compound & case & functional & remark & result \\
\hline
amorphous In-Ga-Zn oxide (In:Ga:Zn = 3:1:1) & O atom (bonded to 3 In; 3.25 Å from the defect) at an O vacancy (charge 0; the missing O was bonded to 2 In and 1 Ga; nearest metals Ga at 1.6 Å, In at 1.9 Å, In at 2.6 Å, In at 3.5 Å and In at 3.7 Å) & r²SCAN & not checked against measurements; a learned potential made the glass; it may ionize in a larger cell; with the core hole its sign may differ & initial-state contribution to the O 1s binding energy shift from the average over O atoms in the defect-free film 0.19 eV; initial-state O 1s core-level binding energy shift relative to the same atom in the defect-free structure 0.22 eV \\
a-InZnO (In:Zn = 1:1) & O atom (bonded to 2 In and 2 Zn; 3.30 Å from the defect) (the lower in shift of 2 such) at interstitial H (charge -1; as a hydroxyl; nearest metals In at 2.3 Å, In at 2.7 Å, Zn at 2.8 Å, In at 2.8 Å and Zn at 3.0 Å) & r²SCAN & not checked against measurements; a learned potential made the glass; it may ionize in a larger cell; metals trap two of the electrons, and in HSE06 such forms are almost never as stable as charge +1; includes a lasting rearrangement of the glass; without the cell's charged background, about 0.2 eV higher per unit of positive charge; with the core hole its sign may differ & initial-state contribution to the O 1s binding energy shift from the average over O atoms in the defect-free film -0.20 eV; initial-state O 1s core-level binding energy shift relative to the same atom in the defect-free structure -0.05 eV \\
amorphous In-Ga-Zn oxide (In:Ga:Zn = 2:2:1) & O atom (bonded to 2 In, 1 Ga and 1 Zn; 3.61 Å from the defect) at interstitial H (charge -1; as a hydroxyl; nearest metals Ga at 2.4 Å, In at 2.6 Å, In at 2.6 Å, In at 2.6 Å and In at 2.9 Å) & r²SCAN & not checked against measurements; a learned potential made the glass; it may ionize in a larger cell; metals trap two of the electrons, and in HSE06 such forms are almost never as stable as charge +1; without the cell's charged background, about 0.2 eV higher per unit of positive charge; with the core hole its sign may differ & initial-state contribution to the O 1s binding energy shift from the average over O atoms in the defect-free film 0.04 eV; initial-state O 1s core-level binding energy shift relative to the same atom in the defect-free structure 0.02 eV \\
amorphous Ga2O3 & O atom (of a hydroxyl; neighbours Ga at 1.89 Å (which has 4 O), Ga at 1.95 Å (5 O); H at 0.974 Å; 0.97 Å from the defect) at interstitial H (charge -1; as a hydroxyl; nearest metals Ga at 2.5 Å, Ga at 2.5 Å, Ga at 2.6 Å, Ga at 2.7 Å and Ga at 2.7 Å) & r²SCAN & not checked against measurements; a learned potential made the glass; metals trap two of the electrons, and in HSE06 such forms are almost never as stable as charge +1; includes a lasting rearrangement of the glass; without the cell's charged background, about 0.2 eV higher per unit of positive charge; with the core hole its sign may differ & initial-state contribution to the O 1s binding energy shift from the average over O atoms in the defect-free film 1.30 eV; initial-state O 1s core-level binding energy shift relative to the same atom in the defect-free structure 1.02 eV \\
amorphous InGaZnO4 of low density (5.24 g/cm³) & O atom (bonded to 1 In, 1 Ga and 1 Zn; to 2 In, 1 Ga and 1 Zn without the defect; 2.94 Å from the defect) at an O vacancy (charge +2; the missing O was bonded to 2 In and 2 Zn; nearest metals In at 2.0 Å, Zn at 2.2 Å, Zn at 2.3 Å, Ga at 3.4 Å and Ga at 3.8 Å) & r²SCAN & not checked against measurements; a learned potential made the glass; includes a lasting rearrangement of the glass; without the cell's charged background, about 0.2 eV higher per unit of positive charge; with the core hole its sign may differ & initial-state contribution to the O 1s binding energy shift from the average over O atoms in the defect-free film -0.28 eV; initial-state O 1s core-level binding energy shift relative to the same atom in the defect-free structure -0.37 eV \\
amorphous In-Ga-Zn oxide (In:Ga:Zn = 2:3:1) & O vacancy holding one H (charge +1) & r²SCAN & not checked against measurements; a learned potential made the glass; without the cell's charged background, about 0.2 eV higher per unit of positive charge; with the core hole its sign may differ; some sites include a lasting rearrangement of the glass & average over 6 defect sites of the mean initial-state O 1s core-level binding-energy shift of O atoms within 4 Å of the defect, relative to the same atoms without the defect 0.09 eV; initial-state O 1s ⟨E$_{B}$(with defect) − E$_{B}$(without defect)⟩ over the same O atoms within 4 Å of the defect (minimum of 6 sites) -0.11 eV; maximum over 6 defect sites of the mean initial-state O 1s core-level binding-energy shift of O atoms within 4 Å of the defect, relative to the same atoms without the defect 0.39 eV \\
a-InGaZnO (In:Ga:Zn = 1:2:1) & O atom (bonded to 2 In and 1 Ga; to 1 In, 1 Ga and 1 Zn without the defect; 2.47 Å from the defect) at interstitial H (charge -1; as a hydroxyl; nearest metals In at 2.6 Å, Ga at 2.6 Å, In at 2.6 Å, Ga at 2.9 Å and Ga at 3.3 Å) & r²SCAN & not checked against measurements; a learned potential made the glass; metals trap two of the electrons, and in HSE06 such forms are almost never as stable as charge +1; includes a lasting rearrangement of the glass; without the cell's charged background, about 0.2 eV higher per unit of positive charge; with the core hole its sign may differ & initial-state contribution to the O 1s binding energy shift from the average over O atoms in the defect-free film -0.72 eV; initial-state O 1s core-level binding energy shift relative to the same atom in the defect-free structure -0.71 eV \\
a-InGaZnO (In:Ga:Zn = 4:2:3) & O atom (bonded to 4 Zn; 2.91 Å from the defect) at interstitial H (charge -1; as a hydroxyl; nearest metals Ga at 2.3 Å, Zn at 2.5 Å, Zn at 2.5 Å, Zn at 2.5 Å and Ga at 2.6 Å) & r²SCAN & not checked against measurements; a learned potential made the glass; it may ionize in a larger cell; metals trap two of the electrons, and in HSE06 such forms are almost never as stable as charge +1; without the cell's charged background, about 0.2 eV higher per unit of positive charge; with the core hole its sign may differ & initial-state contribution to the O 1s binding energy shift from the average over O atoms in the defect-free film -0.51 eV; initial-state O 1s core-level binding energy shift relative to the same atom in the defect-free structure -0.13 eV \\
a-InZnO (In:Zn = 2:1) & O atom (bonded to 3 In and 1 Zn; to 2 In and 1 Zn without the defect; 3.57 Å from the defect) at interstitial H (charge -1; as a hydroxyl; nearest metals In at 2.6 Å, Zn at 2.7 Å, In at 2.7 Å, In at 2.7 Å and Zn at 2.8 Å) & r²SCAN & not checked against measurements; a learned potential made the glass; it may ionize in a larger cell; metals trap two of the electrons, and in HSE06 such forms are almost never as stable as charge +1; without the cell's charged background, about 0.2 eV higher per unit of positive charge; with the core hole its sign may differ & initial-state contribution to the O 1s binding energy shift from the average over O atoms in the defect-free film -0.63 eV; initial-state O 1s core-level binding energy shift relative to the same atom in the defect-free structure -0.18 eV \\
a-InGaZnO (In:Ga:Zn = 2:1:1) & O atom (bonded to 3 In and 1 Zn; 3.00 Å from the defect) at interstitial H (charge +1; as a hydroxyl; nearest metals Ga at 2.5 Å, In at 2.6 Å, In at 2.6 Å, Zn at 2.8 Å and In at 2.9 Å) & r²SCAN & not checked against measurements; a learned potential made the glass; without the cell's charged background, about 0.2 eV higher per unit of positive charge; with the core hole its sign may differ & initial-state contribution to the O 1s binding energy shift from the average over O atoms in the defect-free film -0.13 eV; initial-state O 1s core-level binding energy shift relative to the same atom in the defect-free structure 0.04 eV \\
a-InZnO (In:Zn = 1:3) & O atom (bonded to 2 In and 2 Zn; to 3 In and 2 Zn without the defect; 3.57 Å from the defect) at interstitial H (charge -1; as a hydroxyl; nearest metals Zn at 2.4 Å, Zn at 2.4 Å, In at 2.5 Å, In at 2.6 Å and Zn at 3.4 Å) & r²SCAN & not checked against measurements; a learned potential made the glass; it may ionize in a larger cell; metals trap two of the electrons, and in HSE06 such forms are almost never as stable as charge +1; without the cell's charged background, about 0.2 eV higher per unit of positive charge; with the core hole its sign may differ & initial-state contribution to the O 1s binding energy shift from the average over O atoms in the defect-free film 0.21 eV; initial-state O 1s core-level binding energy shift relative to the same atom in the defect-free structure 0.06 eV \\
amorphous In-Ga-Zn oxide (In:Ga:Zn = 1:1:2) & O atom (bonded to 1 Ga and 3 Zn; to 1 Ga and 2 Zn without the defect; 2.58 Å from the defect) at an O vacancy holding two H (charge 0; as two H on metals; the missing O was bonded to 1 In, 1 Ga and 2 Zn; nearest metals In at 1.9 Å, Zn at 2.4 Å, Zn at 2.4 Å, Ga at 2.7 Å and Zn at 3.4 Å) & r²SCAN & not checked against measurements; a learned potential made the glass; includes a lasting rearrangement of the glass; with the core hole its sign may differ & initial-state contribution to the O 1s binding energy shift from the average over O atoms in the defect-free film 0.34 eV; initial-state O 1s core-level binding energy shift relative to the same atom in the defect-free structure 0.42 eV \\
a-InGaZnO (In:Ga:Zn = 2:1:2) & O atom (bonded to 2 In, 1 Ga and 1 Zn; 3.38 Å from the defect) at an O vacancy holding one H (charge -1; as H on metal; the missing O was bonded to 2 In and 2 Zn; nearest metals In at 2.2 Å, In at 2.2 Å, Zn at 2.5 Å, Zn at 2.9 Å and Zn at 3.0 Å) & r²SCAN & not checked against measurements; a learned potential made the glass; it may ionize in a larger cell; metals trap two of the electrons, and in HSE06 such forms are almost never as stable as charge +1; includes a lasting rearrangement of the glass; without the cell's charged background, about 0.2 eV higher per unit of positive charge; with the core hole its sign may differ & initial-state contribution to the O 1s binding energy shift from the average over O atoms in the defect-free film -0.15 eV; initial-state O 1s core-level binding energy shift relative to the same atom in the defect-free structure -0.39 eV \\
a-InGaZnO (In:Ga:Zn = 5:1:6) & O atom (neighbours Zn at 2.00 Å (which has 4 O), In at 2.08 Å (5 O), Zn at 2.10 Å (4 O), In at 2.13 Å (6 O); 3.52 Å from the defect) at interstitial H (charge -1; as H on metal; nearest metals Zn at 1.7 Å, In at 2.0 Å, In at 2.6 Å, Zn at 3.0 Å and Ga at 3.1 Å) & r²SCAN & not checked against measurements; a learned potential made the glass; usually not the lowest form at this charge; without the cell's charged background, about 0.2 eV higher per unit of positive charge; with the core hole its sign may differ & initial-state contribution to the O 1s binding energy shift from the average over O atoms in the defect-free film 0.33 eV; initial-state O 1s core-level binding energy shift relative to the same atom in the defect-free structure 0.47 eV \\
a-GaZnO (Ga:Zn = 1:2) & O atom (bonded to 1 Ga and 3 Zn; 3.40 Å from the defect) at interstitial H (charge -1; as a hydroxyl; nearest metals Zn at 2.3 Å, Zn at 2.4 Å, Ga at 2.6 Å, Ga at 2.6 Å and Ga at 2.9 Å) & r²SCAN & not checked against measurements; a learned potential made the glass; metals trap two of the electrons, and in HSE06 such forms are almost never as stable as charge +1; without the cell's charged background, about 0.2 eV higher per unit of positive charge; with the core hole its sign may differ & initial-state contribution to the O 1s binding energy shift from the average over O atoms in the defect-free film 0.47 eV; initial-state O 1s core-level binding energy shift relative to the same atom in the defect-free structure 0.22 eV \\
a-InGaO (In:Ga = 3:1) & O atom (bonded to 3 In and 1 Ga; 2.79 Å from the defect) at interstitial H (charge -1; as H on metal; nearest metals In at 1.8 Å, In at 1.9 Å, Ga at 2.8 Å, Ga at 3.0 Å and Ga at 3.7 Å) & r²SCAN & not checked against measurements; a learned potential made the glass; usually not the lowest form at this charge; without the cell's charged background, about 0.2 eV higher per unit of positive charge; with the core hole its sign may differ & initial-state contribution to the O 1s binding energy shift from the average over O atoms in the defect-free film -0.25 eV; initial-state O 1s core-level binding energy shift relative to the same atom in the defect-free structure 0.04 eV \\